When Ti2CN4 (P-3m1) is calculated with r²SCAN+SOC, the volume is 10.5 Å³ per atom.